Task: estimate the r²SCAN0 result for CdHg2Zn2S5 [Imm2].
Answer: theoretical smallest direct gap 2.327 eV